## cubic Sc2O3 (Ia-3), Ni on Sc's site, on the 8a site with 6 O neighbours at a mean 2.12 Å
DD-RSH-CAM results
remark: this method missed its lab check on levels
emission linewidth at 300 K for electron capture by the 0 charge state: 0.73 eV